crystal & symmetry & case & functional & remark & result \\
\hline
boron adatom on nickel (111) & - & - & transition-state theory on r²SCAN+rVV10 with RPBE's prefactor & this method missed its lab check on barriers; the program warned about an electronic state & single-path hopping rate in the most favorable direction at 25 °C 1.2e+09 s⁻¹; single-path hopping rate in the most favorable direction at 100 °C 7.1e+09 s⁻¹; single-path hopping rate in the most favorable direction at 250 °C 5.6e+10 s⁻¹; single-path hopping rate in the most favorable direction at 400 °C 1.8e+11 s⁻¹ \\
the gas-phase protolysis TiCl4 + CH3CH2OH → Ti(CH3CH2O)Cl3 + HCl & - & - & PBE0-D3(BJ)//ωB97X-D3(BJ) & the same calculation in ωB97M-V missed its lab check on activation energies & H(TS) − H(separated reactants) at 298 K on the singlet (S = 0) surface 8.2 kJ/mol \\
aqueous conversion of [Ni(H2O2)(O2)(H2O)4]⁺ (octahedral, quartet, ligand bound by 1 O and 1 OH, protonated at O and coordinated O) to [Ni(H2O2)(O2)(H2O)3]⁺ (square pyramidal, doublet, ligand bound by 1 O and 1 OH, protonated at O and coordinated O) & - & balanced by liquid water; ligand, in any protonation state: peroxide & PBE0-D3(BJ)/SMD//B3LYP-D4 with no outer waters & not checked against measurements; a ligand is largely a radical, so the oxidation state is only formal & standard-state Gibbs free energy change (25 °C) 49.2 kJ/mol \\
HCl-covered tetragonal SrTiO3(001), SrO-terminated, at 14.9 HCl per nm², starting from the bare surface & - & reaction HCl(g) → HCl(surface, split or whole), cell area 1.21 nm² & RPBE//r²SCAN+rVV10 & not checked against measurements; a lower structure may exist; a rebuilt layer, which a real surface needn't reach & mean reaction energy between zero coverage and this coverage -1.11 eV; incremental reaction energy, averaged from 9.9 per nm² up to this coverage -0.46 eV \\
Ni in place of Si at the coincidence-lattice heterointerface of C54 TiSi2(001) and a graphene bilayer & - & 1 solute per 0.59 nm², 1:4 surface-cell match, 0.1° rotation, graphene strained -2.8% and -3.4%, a < b < c setting & RPBE+D4 & not checked against measurements; an idealized interface, with no sites tried inside the graphene & E_seg at the most stable segregation site, relative to a substitutional site in bulk TiSi2 (negative if bound) -2.23 eV \\
cyclic CH2CH2CH2CH2CH2 adsorbed on Al-terminated NiAl(100) & - & - & optB88-vdW//rev-vdW-DF2 & the same calculation in rev-vdW-DF2 missed its lab check & adsorption energy ΔE_ads (exothermic negative) -0.47 eV; formation energy referenced to gas-phase CH4 and H2 3.01 eV \\
HfN & Fm-3m & Ge diffusion by exchange with a vacancy, replacing nitrogen, with a nitrogen-site vacancy as its partner & optB86b-vdW on r²SCAN geometries & not checked against measurements & E_b(solute–vacancy), with E_b > 0 for attraction 0.21 eV \\
diamond cubic Si & Fd-3m & As on Si's site next to interstitial Cl, net spin 1 μB at charge +1 and 0 μB at charge 0, in a metastable form at charge 0 & hybrid DFT (HSE06) & one charge is never the lowest (negative U); one vibration describes it poorly; such barriers missed their lab check, and real ones can be far lower & Marcus activation energy for electron capture by the defect in charge state +1 0.01 eV \\
surface reaction CHC(O)CHC(O)O_ads → CC(O)CHC(O)O_ads + H_ads on single-crystal Rh(100) & - & - & RPBE//rev-vdW-DF2 & not checked against measurements & surface reaction energy ΔE, each adsorbate in its own cell -0.20 eV \\
3C-GaP & - & Si substitutional on Ga paired with a vacant P site, charge +1, spin 1/2, about Cs symmetry, nucleus: Ga with 4 P at 2.35 to 2.39 Å, 3.91 Å from the atom with the most spin, mean of 2 alike & PBEsol on HSE06 geometries & this charge is never the stable one; the isotropic part lacks core polarization & Fermi contact term for ⁶⁹Ga 89.9 MHz; b(⁶⁹Ga) (axial hf term, A∥ = a + 2b) 6.73 MHz \\
cubic Sc2O3 & Ia-3 & C interstitial, most stable configuration on the diffusion path & DFT (r2SCAN) & a rival form or path lies close; not checked against measurements & relaxation volume in charge state -2 with the Fermi level at the valence band maximum 11.6 Å^3; relaxation volume of the defect with charge -2, electron chemical potential at the CBM 8.9 Å^3 \\
monoclinic ZrO2 & P21/c & Ru on Zr's site, charge +1, spin 3/2, about C1 symmetry, nucleus: Ru with 6 O at 1.87 to 2.06 Å, part of the defect and with the most spin & DD-PBE0 on HSE06 geometries & transition-metal guests' couplings missed their lab check; the orbital term is left out, and may be large & isotropic hyperfine coupling constant a_iso for ruthenium-101 67.6 MHz; ¹⁰¹Ru anisotropic hyperfine constant b (A∥ = a + 2b) -2.10 MHz \\
the gas-phase dissociative electron attachment e⁻ + Zr(NHtBu)(OMe)3 → Zr(NHtBu)(OMe)2 + OCH3⁻ & - & - & ωB97M-V//ωB97X-D3(BJ) & not checked against measurements & minimum energy thermochemically required for the reaction at 0 K 3.38 eV \\
gaseous Ga(OH)(Me-amd)2⁻ & - & doublet, rearranged, anion of: bis(N,N'-dimethylacetamidinato)(hydroxo)gallium & ωB97X-D3(BJ) & the ion is at best metastable & Ga–O interatomic distance 1.870 Å; minimum internuclear distance r_min(Ga–N) 1.946 Å \\
cleavage of the B-N bond of the cluster B(NH2)2-NHB(NH2)2 (BN model) by water with H3PO4 participating, in aqueous media & - & plus 3 explicit H2O, etchant conc. 1 M, proceeding associatively & ωB97M-V/SMD//B3LYP-D4 & this method missed its lab check; probably overstates the barrier, as another protonated group would leave first & largest free energy barrier at 25 °C measured from the reactants or any preceding minimum 65.7 kJ/mol; per-bond log10 TST rate (rate in s⁻¹) for 1 M etchant at T = 25 °C 1.3 \\
(101) surface of α-cristobalite SiO2 with 4.9 Q³ silanols/nm² & - & band of the O-H stretch of hydrogen-bonded OH bonded to Si (one mode per cell) at the reacting site after the step O-Hf(OMe)3* → O-HfH(OMe)2* + H2C=O (earlier: Hf(OMe)4 monomer binds at O-H and loses OMe as MeOH), simulation cell of 1.6 nm² & DFT-PBEsol & another conformer than in r2SCAN+rVV10; the product may have lower forms & average length of the stretching bonds 1.006 Å \\